DFT results

Calculations on the V_O–Na_Mg center in MgO in Fm-3m (charge 0, spin 1/2, about C4v symmetry, nucleus: Na with 5 O at 2.21 to 2.22 Å, part of the defect, 4.27 Å from the atom with the most spin) with HSE (remark: the isotropic part lacks core polarization) yield a principal component of the sodium-23 hyperfine interaction closest to zero of 35.3 MHz, an A(²³Na) principal component of intermediate magnitude of 35.3 MHz and a principal ²³Na hyperfine coupling constant (largest in magnitude) of 55.6 MHz.